h-BN (P63/mmc), O on N's site next to O on N's site, at the measured lattice, charge -1, spin 1/2, about C1 symmetry, nucleus: B with 1 O at 1.41 Å, 1 N at 1.58 Å and 1 B at 1.63 Å, with the most spin by HSE06 (remark: the sign means little, as η is near 1) -> quadrupole coupling eQVzz/h of ¹¹B 2.28 MHz, field-gradient asymmetry η 0.93